First-principles data

## rhodochrosite (manganous carbonate)
LDA results
energy of formation: -1.56 eV per atom
measured: formation enthalpy = -211 kcal/mol (298 K)

## CsSmGeSe$_4$ (P2$_1$2$_1$2$_1$, orthorhombic)
r²SCAN+rVV10 results
energy of formation: -1.37 eV per atom

## ThSi2-type barium digermanide
HSE06 results
energy of formation: -0.52 eV per atom

## orthorhombic lanthanum scandium oxide
BEEF-vdW results
energy of formation: -3.58 eV per atom